First-principles data

Q: What does DFT-r2SCAN give for the (001) surface of ZrAuZnSn (space group Pmmm) (ending in ZrSn over AuZn and, on the other side, ending in AuZn over ZrSn)?
A: The avg. surface energy γs is 1.17 J m⁻² and the directionally averaged mean tensile surface stress f is 2.0 N/m.

Task: estimate the DFT-r2SCAN result for tetragonal ZrTi2Al4(110) (space group I4/mmm) (top layer ZrAl2, then Al and, on the other side, top layer Al, then 2 Ti).
Answer: avg. surface energy γs 1.88 J m⁻² and directionally averaged mean tensile surface stress f 2.3 N/m

Task: estimate the DFT-r2SCAN result for the (111) surface of Fe2VSn (space group Fm-3m) (ending in Sn over Fe and, on the other side, ending in Fe over V).
Answer: avg. surface energy γs 1.93 J m⁻² and directionally averaged mean tensile surface stress f 1.8 N/m

Q: What does r2SCAN+U give for the (100) surface of Ti3O5 (space group P2/c) (ending in O over Ti and O and, on the other side, ending in O over O and Ti)?
A: The avg. surface energy γs is 1.17 J m⁻², the E − E_VBM of occupied surface states is 0.16 eV and the directionally averaged mean tensile surface stress f is -0.6 N/m.

Q: What does DFT-r2SCAN give for cubic Ti2NiIr(111) (space group Fm-3m) (top layer Ni, then Ti and, on the other side, top layer Ti, then Ir)?
A: The avg. surface energy γs is 1.90 J m⁻² and the directionally averaged mean tensile surface stress f is 2.3 N/m.

Task: estimate the DFT-r2SCAN result for orthorhombic Co3Ga2Ge2(001) (space group Immm) (top layer Ge, then Co and, on the other side, top layer Ga, then Co).
Answer: avg. surface energy γs 1.68 J m⁻² and directionally averaged mean tensile surface stress f 1.8 N/m

Q: What does r2SCAN+rVV10 give for tetragonal MgZnSn2As4(110) (space group I-4) (top layer ZnSnAs2, then As and, on the other side, top layer As, then MgSn)?
A: The avg. surface energy γs is 0.77 J m⁻² and the directionally averaged mean tensile surface stress f is 0.6 N/m.

Task: estimate the DFT-r2SCAN result for tetragonal Ti2MnCoRh2Ga2(001) (space group P-4m2) (top layer MnRh, then TiGa and, on the other side, top layer TiGa, then CoRh).
Answer: avg. surface energy γs 1.98 J m⁻² and directionally averaged mean tensile surface stress f 3.9 N/m

Task: estimate the DFT-r2SCAN result for monoclinic Ti8S3(20-1) (space group C2/m) (top layer S, then Ti (out of TiS) and S and, on the other side, top layer S (out of TiS), then TiS).
Answer: avg. surface energy γs 1.54 J m⁻² and directionally averaged mean tensile surface stress f 1.2 N/m

Q: What does DFT-r2SCAN give for monoclinic Y2Ru2Si2C(100) (space group C2/m) (top layer C, then Y and, on the other side, top layer Y, then Si)?
A: The avg. surface energy γs is 1.93 J m⁻² and the directionally averaged mean tensile surface stress f is 1.3 N/m.

Task: estimate the r2SCAN+rVV10 result for triclinic TeSe(011) (space group P1) (top layer Te, then Se and, on the other side, top layer Se, then Te).
Answer: avg. surface energy γs 0.36 J m⁻² and directionally averaged mean tensile surface stress f 0.3 N/m

Task: estimate the DFT-r2SCAN result for cubic Hf4CN3(210) (space group Pm-3m) (top layer a half layer of Hf2N2, then Hf2CN).
Answer: avg. surface energy γs 2.60 J m⁻² and directionally averaged mean tensile surface stress f 2.4 N/m

Task: estimate the DFT-r2SCAN result for hexagonal LaZn5(10-10) (space group P6/mmm) (top layer LaZn, then Zn and, on the other side, top layer Zn, then 2 Zn).
Answer: avg. surface energy γs 1.12 J m⁻² and directionally averaged mean tensile surface stress f 1.4 N/m

Q: What does DFT-r2SCAN give for monoclinic Sr3Cu2Ga4(20-1) (space group C2/m) (top layer Sr, then Cu and, on the other side, top layer Cu, then Ga)?
A: The avg. surface energy γs is 0.89 J m⁻² and the directionally averaged mean tensile surface stress f is -0.1 N/m.

Task: estimate the DFT-r2SCAN result for monoclinic Sr3CuPtO6(001) (space group C2/c) (top layer Sr, then O and, on the other side, top layer O, then SrCu).
Answer: avg. surface energy γs 1.31 J m⁻², E − E_VBM of occupied surface states 0.22 eV, offset of the empty surface band minimum below the bulk CBM 0.76 eV and directionally averaged mean tensile surface stress f 0.9 N/m

Task: estimate the DFT-r2SCAN result for monoclinic Sc3RuC4(20-1) (space group C2/m) (top layer Sc, then 2 C, Sc and Ru and, on the other side, top layer 2 C, then Sc and Ru).
Answer: avg. surface energy γs 2.35 J m⁻² and directionally averaged mean tensile surface stress f 0.4 N/m

Task: estimate the DFT-r2SCAN result for the (001) surface of La4Mg7Ge6 (space group C2/m) (ending in Mg over LaMg and, on the other side, ending in LaMg over Ge).
Answer: avg. surface energy γs 0.93 J m⁻² and directionally averaged mean tensile surface stress f 1.1 N/m

Task: estimate the DFT-r2SCAN result for tetragonal CrFe2Rh(001) (space group I4/mmm) (top layer 2 Fe, then CrRh and, on the other side, top layer CrRh, then 2 Fe).
Answer: avg. surface energy γs 2.33 J m⁻² and directionally averaged mean tensile surface stress f 2.0 N/m

Task: estimate the DFT-r2SCAN result for hexagonal SrAlGe(10-11) (space group P-6m2) (top layer Al, then Sr and, on the other side, top layer Ge, then Sr).
Answer: avg. surface energy γs 0.65 J m⁻² and directionally averaged mean tensile surface stress f 0.7 N/m

Task: estimate the DFT-r2SCAN result for the (10-11) surface of Hf8C5N3 (space group R-3m) (ending in half a plane of Hf over C3N and, on the other side, ending in half a plane of Hf over C2N2).
Answer: avg. surface energy γs 3.63 J m⁻² and directionally averaged mean tensile surface stress f 0.0 N/m

Q: What does DFT-r2SCAN give for the (100) surface of CaSb10O10S6 (space group C2/c) (ending in Sb over 2 S and, on the other side, ending in Sb over O)?
A: The avg. surface energy γs is 0.21 J m⁻² and the directionally averaged mean tensile surface stress f is -0.1 N/m.

Task: estimate the DFT-r2SCAN result for orthorhombic AgPdF5(110) (space group Immm) (top layer F, then F and AgPdF2 and, on the other side, top layer F, then AgPdF2).
Answer: avg. surface energy γs 0.31 J m⁻² and directionally averaged mean tensile surface stress f 0.9 N/m

Task: estimate the DFT-r2SCAN result for tetragonal Y2Zr8O19(001) (space group P-4m2) (top layer O, then Zr, O, O and Zr and, on the other side, top layer O, then Y).
Answer: avg. surface energy γs 1.57 J m⁻², E − E_VBM of occupied surface states 0.30 eV and directionally averaged mean tensile surface stress f 1.9 N/m

Q: What does DFT-r2SCAN give for tetragonal SrRu2SiP(101) (space group I4mm) (top layer a half layer of Sr, then Ru and Si and, on the other side, top layer a half layer of Sr, then Ru and P)?
A: The avg. surface energy γs is 1.85 J m⁻² and the directionally averaged mean tensile surface stress f is 1.5 N/m.

Q: What does DFT-r2SCAN give for tetragonal YRh2Si2(001) (space group I4/mmm) (top layer Y, then Si and, on the other side, top layer Si, then 2 Rh)?
A: The avg. surface energy γs is 1.68 J m⁻² and the directionally averaged mean tensile surface stress f is 0.0 N/m.

Task: estimate the DFT-r2SCAN result for G-phase Ti6Co7Al16(111) (top layer 3 Ti, then 3 Al and, on the other side, top layer 3 Al, then Al).
Answer: avg. surface energy γs 1.99 J m⁻² and directionally averaged mean tensile surface stress f 1.7 N/m

Task: estimate the DFT-r2SCAN result for delafossite PdCrO2(10-11) (top layer a half layer of Pd, then a half layer of O, a half layer of Cr, a half layer of O and Pd and, on the other side, top layer a half layer of O, then a half layer of Cr, a half layer of O, a half layer of Pd and O).
Answer: avg. surface energy γs 1.93 J m⁻² and directionally averaged mean tensile surface stress f 1.6 N/m

Task: estimate the DFT-r2SCAN result for monoclinic Y2MgZn4(100) (space group C2/m) (top layer Mg, then Zn and, on the other side, top layer Zn, then YZn).
Answer: avg. surface energy γs 1.21 J m⁻² and directionally averaged mean tensile surface stress f 1.1 N/m

Q: What does r2SCAN+rVV10 give for rhombohedral MgMnIn4Se8(0001) (space group R3m) (top layer In, then 4 Se and, on the other side, top layer Mn, then Mg)?
A: The avg. surface energy γs is 0.62 J m⁻² and the directionally averaged mean tensile surface stress f is 0.1 N/m.

Q: What does DFT-r2SCAN give for hexagonal CaAgP(11-20) (space group P-62m) (top layer Ag, then 2 Ag and, on the other side, top layer 2 Ca, then Ca)?
A: The avg. surface energy γs is 1.13 J m⁻² and the directionally averaged mean tensile surface stress f is 0.6 N/m.

Q: What does r2SCAN+U give for rhombohedral V3MoO6(0001) (space group R3) (top layer V, then 3 O and Mo and, on the other side, top layer V, then 3 O and V)?
A: The avg. surface energy γs is 1.51 J m⁻² and the directionally averaged mean tensile surface stress f is -1.6 N/m.

Task: estimate the DFT-r2SCAN result for trigonal Sr3Fe2RuO9(01-12) (space group P-3m1) (top layer a half layer of O, then SrFeO, 2 O and SrFeO and, on the other side, top layer a half layer of O, then SrRuO).
Answer: avg. surface energy γs 1.12 J m⁻² and directionally averaged mean tensile surface stress f 1.4 N/m